Simulation summary

marcasite-type OsTe2, interstitial H atom by a hydrogen-like model (on r2SCAN's band mass) (remark: a hydrogen-like estimate) → donor level below the CBM 0.01 eV, deepest defect transition level, from the nearer of the VBM and CBM 0.01 eV
cubic PdP4F12 [I-43m, #217], interstitial Ag atom by r2SCAN+rVV10, against HSE06's band edges → donor level below the CBM 2.88 eV, acceptor ionization energy ΔEA from the valence band edge 3.11 eV, deepest defect transition level, from the nearer of the VBM and CBM 2.88 eV